Calculated properties

[N12] rhombohedral BaB2PbO6 (R-3): average volume per atom = 13.6 A^3/atom
[r2SCAN meta-GGA] orthorhombic PtPd2Al (Fmmm), +2% axial strain in the [100] direction: largest Pd–ligand distance in the first coordination shell = 3.034 angstrom, strain averaged over the two transverse directions = -0.915 %
[r2SCAN+D3(BJ)] OCl2 (I41/amd), at 2 GPa: average volume per atom = 19.0 A^3/atom
[DFT (PBEsol)] monoclinic CsBe2I5 (C2) (remark: without LO-TO splitting): top zone-centre optical mode = 494 cm^-1
[r2SCAN meta-GGA] orthorhombic CdAg3 (Cmcm): mass per unit volume = 10.05 g/cm^3, nearest-neighbor distance averaged over all atoms = 2.902 angstrom, a-axis lattice constant = 5.821 angstrom, length of lattice vector b = 10.20 angstrom, c = 4.855 angstrom, shortest interatomic distance involving Ag = 2.899 angstrom
[r2SCAN meta-GGA] SiTe2 (Pa-3), -1.6% uniaxial strain along [111]: theoretical Eg = 0.00 eV
[r2SCAN meta-GGA] rhombohedral Lu3HfZn2Al6 (R3m): DOS within ~0.4 eV of EF = 0.535 states/eV per atom
[rVV10] triclinic C10H12As2O4 (P-1): CBM effective mass = 1.94 m_e